Calculated properties

(100)-oriented FeCoNi surface (Imm2), film thickness 6.2 Å
functional: PBE
average nearest-neighbor distance: 2.398 Å
film thickness t from the outermost nuclear positions: 4.818 Å
shortest interatomic distance: 2.338 Å